Crystal	Space group	System	Theory	Result
AlIn₃GaN₅	R3m, no. 160	uniaxial strain ε = -1.5% along [112̄0]	r²SCAN+D4	theoretical smallest direct gap 0.398 eV
CuPd₃Mg₄	Cmcm, no. 63	-	DFT-LDA	density of states within about 0.4 eV of the Fermi level 0.349 states/eV per atom